Calculations on Sc3Ni2RuGa3 in #189 with r²SCAN yield a shear modulus of 48.4 GPa, a Young's modulus of 129 GPa, a Poisson ratio of 0.33, a density of 6.60 g/cm³, a hydrostatic bulk modulus of 124 GPa and a universal anisotropy index of 0.13.
With r2SCAN+rVV10, we obtain for C3H13CaO11P in P21 a shear modulus of 14.3 GPa, a Young's modulus of 37.6 GPa, a Poisson ratio of 0.31, a density of 1.89 g/cm³, a hydrostatic bulk modulus of 32.6 GPa and a universal anisotropy index of 0.62.
Calculations on VFe4Pt5 in #123 with r²SCAN yield a shear modulus of 100 GPa, a Young's modulus of 262 GPa, a Poisson ratio of 0.31, a density of 14.9 g/cm³, a hydrostatic bulk modulus of 225 GPa and a universal anisotropy index of 0.77.
Calculations on Co3Ni2 in #166 with r²SCAN yield a shear modulus of 107 GPa, a Young's modulus of 276 GPa, a Poisson ratio of 0.29, a density of 9.20 g/cm³, a hydrostatic bulk modulus of 224 GPa and a universal anisotropy index of 1.2.
With r²SCAN, we obtain for BaLa3Ag4 in #123 a shear modulus of 16.9 GPa, a Young's modulus of 45.2 GPa, a Poisson ratio of 0.34, a density of 7.05 g/cm³, a hydrostatic bulk modulus of 45.9 GPa and a universal anisotropy index of 0.11.
Calculations on Ca4MgSe5 in #166 with r2SCAN+rVV10 yield a shear modulus of 37.0 GPa, a Young's modulus of 91.0 GPa, a Poisson ratio of 0.23, a density of 3.91 g/cm³, a hydrostatic bulk modulus of 56.3 GPa and a universal anisotropy index of 0.17.
Calculations on Y3TiFe8 in R3m with r²SCAN yield a shear modulus of 56.8 GPa, a Young's modulus of 146 GPa, a Poisson ratio of 0.28, a density of 6.66 g/cm³, a hydrostatic bulk modulus of 112 GPa and a universal anisotropy index of 0.10.
Calculations on MgRhAsO6 in #163 with r²SCAN yield a shear modulus of 79.8 GPa, a Young's modulus of 202 GPa, a Poisson ratio of 0.27, a density of 5.29 g/cm³, a hydrostatic bulk modulus of 132 GPa and a universal anisotropy index of 0.63.